Calculated properties

Crystal; System; Functional; Remark; Result
low-density amorphous InGaZnO4 (5.53 g/cm³); O atom (bonded to 1 In, 1 Ga and 1 Zn at 1.83 to 2.11 Å) (the lower in coupling of 2 such), defect-free, quenched sample 4; HSE06 on r2SCAN geometries; "such values missed their lab check; a learned potential made the glass"; ¹⁷O quadrupolar coupling constant C_Q 4.55 MHz
a-SiO2 terminated by OH at an areal density of 4.1 nm⁻²; "band of the bend of OH bonded to Si (mixed with the motion of the slab's own bonds; Si-O stretch of OH bonded to Si; the 3rd highest in wavenumber of 4 such; one mode per cell) at the reacting site before the step O-H* + Hf(NEtMe)4 → O-Hf(NEtMe)3* + HNEtMe, 1.5 nm² cell"; rev-vdW-DF2; "such values missed their lab check in r2SCAN+rVV10; one small patch, and a learned potential made the glass; less sure, as it couples to atoms that were held"; harmonic frequency 851 cm^-1